Calculated properties

formula	system	functional	remark	result
reaction Ru(dmbd)(CO)3* + O* → Ru(dmbd)(CO)2* + CO2* on Ru(10-11)	dmbd: 2,3-dimethylbutadiene	harmonic transition-state theory on RPBE//rev-vdW-DF2	only an estimate, as no saddle converged	log10 k$_{fwd}$ (s⁻¹ per site, unit coverages) at 200 °C -3.2; log10 k$_{fwd}$ (s⁻¹ per site, unit coverages) at 300 °C -0.3; log10 k$_{fwd}$ (s⁻¹ per site, unit coverages) at 400 °C 1.8; log10 k$_b$ (s⁻¹ per site, unit coverages) at 300 °C 5.1
BHBr$_2$(a) → BHBr(a) + Br(a) on the Mo(110) facet	-	harmonic transition-state theory on optB88-vdW//rev-vdW-DF2	the same calculation in rev-vdW-DF2 missed its lab check on barriers; the saddle is mainly another motion than the bond's breaking	log₁₀ of the forward rate constant k$_f$ (s⁻¹) at 200 °C 12.1; log₁₀ of the forward rate constant k$_f$ (s⁻¹) at 300 °C 12.2; log₁₀ of the forward rate constant k$_f$ (s⁻¹) at 400 °C 12.2; log10 k$_b$ (s⁻¹ per site, unit coverages) at 300 °C 1.9; reactive sticking coefficient at 300 °C (log10) 0.0